DFT results

Crystal  Space group  Case  Functional  Remark  Result
Pb2Ru2N3F3  Fmm2  -  SCAN  -  D(E) averaged from about 0.2 eV below to about 0.2 eV above EF 0.215 states/eV per atom
Zn2SSe  No. 156  (0001) biaxial strain, ε = +2.4%  HSE06@PBE  -  calculated Eg^dir 2.517 eV
TaPF  No. 156  +2% uniaxial deformation along [1-100], cell otherwise fixed  PBE+D3(BJ)  -  mean nearest-neighbour (NN) spacing 2.330 angstrom; shortest P–X distance (X in the first shell) 2.437 angstrom; longest P bond length in the first coordination shell 2.438 angstrom
Sn8AuPd  No. 21  (001) biaxial strain, ε = +1%  PET-OMAD-S (machine-learned potential)  -  V/N 24 Å^3/atom
AgCsCl2  No. 164  -  DFT-r2SCAN  doubtful  orientationally averaged effective hole mass (harmonic average) 1.731 m_0
Zn4Se3Te  No. 8  +2% [010] uniaxial strain  DFT-PBE  -  longest Te bond length in the first coordination shell 2.653 angstrom; average lateral strain -0.565 %
Zr2CrSi6  C222  -1.2% biaxial strain in the (100) plane  DFT-PBE  -  D(E) averaged from about 0.2 eV below to about 0.2 eV above EF 0.324 states/eV per atom; E_strain 4.622 meV/atom; average in-plane stress (σxx + σyy)/2 (tensile > 0) -4.201 GPa
InCuAsCl  No. 160  -  PBE+D3(BJ)  -  D(E) averaged from about 0.2 eV below to about 0.2 eV above EF 0.381 states/eV per atom